[r2SCAN] Cu₂Ti₃O₈ in C2/m, neutral Li at an interstitial site, 26 atoms/cell (remark: not the ground state): theoretical widest gap near the Fermi level = 0.718 eV, theoretical gap between filled and empty levels = 0.000 eV
[r2SCAN] Y₂CoZn in Fm3̄m, neutral missing Y atom, 32 atoms/cell: mean outward shift of the defect site's first shell of neighbours = 0.132 Å, largest shift of a host atom = 0.186 Å
[MACE-MPA-0 (machine-learned potential)] SrCuGa₂Al in I4̄m2: volume = 20 Å³/atom
[LDA] Mg₈Rh₂Au in C2/m, (001) surface plane, 12.4 Å thick film (remark: doubtful): density of states within about 0.2 eV of the Fermi level = 0.350 states/eV per atom
[r2SCAN] SrB₂S₄ in R3̄, As replacing S (2-fold site), substitution level 1/24 (remark: doubtful: it includes the strain energy of another functional's geometry): substitution energy = 2.7 eV
[AM05] Cu₃In₂GaSe₆ in C2, Mn replacing Cu (site 2 of 4), substitution level 1/6 (remark: doubtful: it includes the strain energy of another functional's geometry): substitution energy = 0.7 eV
[LDA] Ag₂CdGeTe₂S₂ in C2 (remark: doubtful: it includes the strain energy of another functional's geometry): formation energy = -0.2 eV/atom
[HSE06] chalcopyrite copper indium telluride, Hg replacing Cu, substitution level 1/10 (remark: doubtful): substitution energy = 1.0 eV
[HSE06] SnSiGe2 in P-4m2, neutral Sn-on-Si antisite, 32-atom cell: theoretical widest gap near the Fermi level = 0.524 eV, theoretical gap between filled and empty levels = 0.524 eV
[HSE06] Ca₂IrCuN in P4/mmm, Sn replacing Ir, substitution level 1/6: density of states within about 0.4 eV of the Fermi level = 0.271 states/eV per atom
[r2SCAN] CsCl-type neptunium arsenide, (110) surface plane, 14.6 Å thick film (remark: doubtful: it includes the strain energy of another functional's geometry): surface energy = 0.6 J/m2
[PBEsol] terbium vanadate in I4₁/amd, (100) surface plane, 10.7 Å thick film: largest spin moment on one atom = 5.868 μB
[PET-OMat-S+D3(BJ) (machine-learned potential)] HgGaTeI in P3m1: elastic constant C44 = 9.36 GPa, Poisson's ratio (Hill average) = 0.263
[HSE06] Ta₃Nb₄ in I4/mmm, (110) surface plane, 7.0 Å thick film (remark: doubtful: it includes the strain energy of another functional's geometry): surface energy = 2.4 J/m2
[r2SCAN] FeIr₅ in Cmmm, neutral missing Fe atom, supercell of 48 atoms, under iridium-rich conditions: formation energy = 2.1 eV
[HSE12] MgZnGa₄Se₆Te₂ in C2 (remark: doubtful: it includes the strain energy of another functional's geometry): energy of mixing from MgGa2Se3Te and ZnGa2Se3Te in the C2 structure = 15.59 meV/atom